Simulation summary

Formula	Symmetry	System	Method	Remark	Result	measured
ZrPt2Cu	P4/mmm	-	DFT-r2SCAN	-	top of the filled d band -0.68 eV	-
Ba2Ca2Sb2O	I4/mmm, no. 139	-	r2SCAN+rVV10	-	net magnetization 0.0 Bohr magnetons per atom	-
ThNi5	P6/mmm, no. 191	double counting: fixed, kelvin: 600	r2SCAN+DMFT at 600 K with a fixed double counting	-	minimum of the magnetic-ion character at the VBM and at the CBM (DMFT, 0 if gapless or if the gap is set by a wide band) 0.00 %	-
Y3Rh	Pnma, no. 62	-	DFT-r2SCAN	-	V/N 27 Å^3/atom	-
CoAlSi	P21/m	-	DFT-r2SCAN	-	density ρ 4.71 g cm⁻³; E_hull (compound itself excluded from the hull) 67 meV atom⁻¹; cohesive energy 4.69 eV atom⁻¹; density of states at the Fermi level 0.49 per eV per atom	-
Fe2O(SO4)2	C2/m	double counting: following, bands: pbesol, kelvin: 600	PBEsol+DMFT at 600 K, paramagnetic	-	maximum single-axis long-lived local moment of the paramagnetic phase from DMFT 4.70 μB; largest unscreened (instantaneous) local moment along one axis within DMFT 4.73 μB	-
In2Te	P-3m1, no. 164	-	r2SCAN+rVV10	-	V/N 30 Å^3/atom	-
HfV3O9	Ama2, no. 40	-	derived from the RPA on the spins' coupling (on r2SCAN+U's orbitals)	too small to rank the orders	ΔE_RPA = E(FM) − E(lowest antiparallel order) 0.7 meV per magnetic atom	-
Fe7Ni5	P4/mmm, no. 123	double counting: fixed, bands: pbesol, kelvin: 600	PBEsol+DMFT at 600 K with a fixed double counting, paramagnetic	-	paramagnetic DMFT band gap 0.0 eV; maximum single-axis long-lived local moment of the paramagnetic phase from DMFT 2.19 μB; largest unscreened (instantaneous) local moment along one axis within DMFT 2.57 μB	-
Mn(BF4)2	Pnma	-	r2SCAN+U	-	heat of formation -3.1 eV atom⁻¹	-
CsAsTeO6	Imma, no. 74	-	DFT-HSE06	-	theoretical Eg 1.9 eV	-
HfTa3C2	P-3m1, no. 164	-	DFT-r2SCAN	-	incompressibility 233 GPa	-
spinel ZnGa2O4(100)	-	-	DFT-r2SCAN	-	valence band maximum below the vacuum level 6.3 eV	-
Ni2RhP	I-42m, no. 121	-	DFT-r2SCAN	-	heat of formation -0.4 eV atom⁻¹	-
AlSbO4	I-4	-	DFT-r2SCAN	-	net magnetization 0.0 Bohr magnetons per atom	-
ZrNiAl	P-62m	-	DFT-r2SCAN	-	net magnetization 0.0 Bohr magnetons per atom	-
ScFe4Si2	Pnnm, no. 58	-	DFT-r2SCAN	-	theoretical Eg 0.0 eV	-
ZrMnPt6	P4/mmm	-	DFT-r2SCAN	-	G 94 GPa; modulus of elasticity 247 GPa	-
CsAsCl4(001)	P21, no. 4	-	DFT-r2SCAN	-	γ_surf 0.1 J m⁻²	-
LiNO3	R-3c, no. 167	-	r2SCAN+rVV10	-	density ρ 2.48 g cm⁻³; E_hull (compound itself excluded from the hull) -278 meV atom⁻¹; cohesive energy 4.08 eV atom⁻¹	density = 2.38 g/cm³ (298 K)
Li2BiS3	P-1	-	DFT-r2SCAN	-	G 11 GPa; modulus of elasticity 29 GPa	-
HfVW	Cmcm, no. 63	double counting: fixed, bands: pbesol, kelvin: 600	PBEsol+DMFT at 600 K with a fixed double counting, paramagnetic	-	paramagnetic DMFT band gap 0.0 eV; DMFT quasiparticle mass enhancement m*/mb 1.12; DMFT electronic specific heat coefficient per formula unit 8.8 mJ/(mol K²); maximum single-axis long-lived local moment of the paramagnetic phase from DMFT 0.25 μB; largest unscreened (instantaneous) local moment along one axis within DMFT 1.86 μB	-
NiGeP	P21/c, no. 14	-	DFT-r2SCAN	-	V/N 14 Å^3/atom	-
TlY4S3	P63/mmc	-	the RPA on formation and cohesion (on r2SCAN's orbitals)	-	ACFDT-RPA formation energy -1.80 eV atom⁻¹; atomisation energy per atom within the random phase approximation (RPA) 5.24 eV atom⁻¹	-